First-principles data

[HSE12] BaSrSn (F-43m, #216): conduction-band effective mass = 0.80 m_e
[DFT (r2SCAN)] MgTiF6 (Fm-3m, #225) (remark: doubtful): conduction-band effective mass = 6.21 m_e
[DFT-PBEsol] In2SnI4 (C2/m, #12) (remark: doubtful): conduction-band effective mass = 0.39 m_e
[DFT (r2SCAN)] Mg2CuAlSe4 (I-42m, #121): conduction-band effective mass = 0.18 m_e
[TASK] Li2MgCdAs2 (P-4m2, #115): conduction-band effective mass = 0.19 m_e
[PBEsol+D4] Al2SSe2 (Imm2, #44): conduction-band effective mass = 0.36 m_e
[HSE06+D3(BJ)] ordered CaI1.25Cl0.75 (Cm, #8) (remark: doubtful): conduction-band effective mass = 0.75 m_e
[DFT (r2SCAN)] CsRbIn2Cl6 (Cm, #8): conduction-band effective mass = 1.36 m_e
[r2SCAN+D3(BJ)-ATM] KRhTe2 (P-3m1, #164): conduction-band effective mass = 0.28 m_e
[r2SCAN+rVV10] SnGeO3 (R3, #146): conduction-band effective mass = 1.02 m_e
[HISS] Li4CuNBrCl (Imm2, #44): conduction-band effective mass = 0.48 m_e
[DFT (r2SCAN)] MgTa2S6 (C2/m, #12): conduction-band effective mass = 1.33 m_e
[hybrid DFT (HSE06)] YGaO3 (R-3c, #167): conduction-band effective mass = 0.49 m_e
[rev-vdW-DF2] Sb2S2Te (R3m, #160): conduction-band effective mass = 0.41 m_e
[DFT (r2SCAN)] Al3In3P4As2 (P3m1, #156) (remark: doubtful: two programs disagree under PBEsol): conduction-band effective mass = 0.36 m_e
[optB88-vdW] ordered Sc0.4In0.6N (Imm2, #44): conduction-band effective mass = 0.26 m_e